Calculated properties

Crystal & System & Theory & Remark & Result \\
\hline
amorphous In-Ga-Zn-O (In:Ga:Zn = 3:2:1) & O atom (bonded to 2 In and 1 Ga; 2.65 Å from the defect) at interstitial H (charge -1; as H on metal; nearest metals Ga at 1.7 Å, In at 2.1 Å, In at 2.1 Å, In at 2.9 Å and Ga at 3.2 Å) & LAK on r2SCAN geometries & such values missed their lab check; a learned potential made the glass; usually not the lowest form at this charge & electric quadrupole coupling constant C_Q of the O-17 nucleus 5.71 MHz \\
a-Ga-Zn-O (cation ratio Ga:Zn = 5:1) & O atom (bonded to 2 Ga and 1 Zn; 3.04 Å from the defect) (the higher in coupling of 2 such) at an O vacancy with one H 2.9 Å away (charge -1; as H on metal; the missing O was bonded to 3 Ga; the metals nearest to the vacant site are Ga at 1.5 Å, Ga at 1.6 Å, Ga at 2.1 Å, Ga at 3.1 Å and Ga at 3.5 Å) & LAK on r2SCAN geometries & such values missed their lab check; a learned potential made the glass; metals trap two of the electrons & electric quadrupole coupling constant C_Q of the O-17 nucleus 5.52 MHz \\
amorphous In-Ga-Zn-O (In:Ga:Zn = 2:3:1) & O atom (bonded to 2 In and 1 Ga; 2.43 Å from the defect) at interstitial H (charge -1; as H on metal; nearest metals In at 1.8 Å, Ga at 1.9 Å, In at 2.5 Å, Zn at 2.6 Å and In at 3.2 Å) & LAK on r2SCAN geometries & such values missed their lab check; a learned potential made the glass; usually not the lowest form at this charge & electric quadrupole coupling constant C_Q of the O-17 nucleus 4.49 MHz \\
a-In-Ga-O (cation ratio In:Ga = 1:2) & O atom (bonded to 1 In and 2 Ga at 1.84 to 2.21 Å), defect-free quenched configuration #5 & r2SCAN with semicore states & such values missed their lab check; a learned potential made the glass & electric quadrupole coupling constant C_Q of the O-17 nucleus 6.15 MHz \\
a-In-Ga-O (cation ratio In:Ga = 1:5) & O atom (bonded to 1 In and 2 Ga; 2.94 Å from the defect) at interstitial H (charge +1; as a hydroxyl; nearest metals Ga at 2.3 Å, Ga at 2.5 Å, In at 2.5 Å, Ga at 2.6 Å and Ga at 3.0 Å) & LAK on r2SCAN geometries & such values missed their lab check; a learned potential made the glass & electric quadrupole coupling constant C_Q of the O-17 nucleus 5.99 MHz \\
amorphous In-Ga-Zn oxide (In:Ga:Zn = 1:4:1) & O atom (bonded to 2 Ga and 1 Zn; 3.94 Å from the defect) at interstitial H (charge +1; as a hydroxyl; nearest metals Ga at 2.3 Å, Ga at 2.4 Å, Zn at 2.5 Å, Zn at 2.6 Å and Ga at 3.1 Å) & HSE06 on r2SCAN geometries & such values missed their lab check; a learned potential made the glass; the sign means little, as η is near 1 & electric quadrupole coupling constant C_Q of the O-17 nucleus 4.65 MHz \\
amorphous In-Ga-Zn-O (In:Ga:Zn = 4:1:1) & O atom (bonded to 4 In; 2.71 Å from the defect) at an O vacancy (charge +2; the missing O was bonded to 4 In; nearest metals In at 2.2 Å, In at 2.5 Å, In at 2.5 Å, In at 2.6 Å and In at 3.1 Å) & HSE06 on r2SCAN geometries & such values missed their lab check; a learned potential made the glass & electric quadrupole coupling constant C_Q of the O-17 nucleus 3.16 MHz \\
amorphous In-Ga-Zn-O (In:Ga:Zn = 3:1:1) & O atom (bonded to 3 In and 1 Zn at 1.98 to 2.22 Å), defect-free quenched configuration #8 & r2SCAN with semicore states & such values missed their lab check; a learned potential made the glass; the sign means little, as η is near 1 & electric quadrupole coupling constant C_Q of the O-17 nucleus -0.91 MHz \\
a-In-Zn-O (cation ratio In:Zn = 2:1) & O atom (bonded to 4 In; 2.82 Å from the defect) at an O vacancy holding one H (charge -1; as H on metal; the missing O was bonded to 3 In; nearest metals In at 1.7 Å, In at 1.9 Å, In at 2.2 Å, In at 3.3 Å and In at 3.7 Å) & HSE06 on r2SCAN geometries & such values missed their lab check; a learned potential made the glass; it may ionize in a larger cell; metals trap two of the electrons, and in HSE06 such forms are almost never as stable as charge +1 & electric quadrupole coupling constant C_Q of the O-17 nucleus 2.86 MHz \\
amorphous In-Zn oxide (In:Zn = 5:1) & O atom (bonded to 3 In and 1 Zn at 2.00 to 2.42 Å), defect-free, quenched sample 7 & LAK on r2SCAN geometries & such values missed their lab check; a learned potential made the glass & electric quadrupole coupling constant C_Q of the O-17 nucleus -3.31 MHz \\
amorphous In-Ga-Zn-O (In:Ga:Zn = 3:1:2) & O atom (bonded to 2 In and 1 Ga; 3.37 Å from the defect) at an O vacancy with one H 2.1 Å away (charge -1; as H on metal; the missing O was bonded to 3 In; the metals nearest to the vacant site are In at 1.8 Å, In at 2.1 Å, In at 2.5 Å, In at 3.7 Å and In at 3.7 Å) & DFT (r2SCAN) & such values missed their lab check; a learned potential made the glass; the structure isn't a minimum in HSE06; it may ionize in a larger cell; metals trap two of the electrons, and in HSE06 such forms are almost never as stable as charge +1 & electric quadrupole coupling constant C_Q of the O-17 nucleus 5.38 MHz; EFG tensor asymmetry 0.34 \\
amorphous Ga-Zn oxide (Ga:Zn = 1:1) & O atom (bonded to 3 Zn; 3.25 Å from the defect) at an O vacancy holding one H (charge -1; as H on metal; the missing O was bonded to 1 Ga and 2 Zn; nearest metals Ga at 1.7 Å, Zn at 2.0 Å, Zn at 2.3 Å, Zn at 2.8 Å and Ga at 3.6 Å) & DFT (r2SCAN) & such values missed their lab check; a learned potential made the glass; it may ionize in a larger cell; metals trap two of the electrons & electric quadrupole coupling constant C_Q of the O-17 nucleus 5.16 MHz; EFG tensor asymmetry 0.50 \\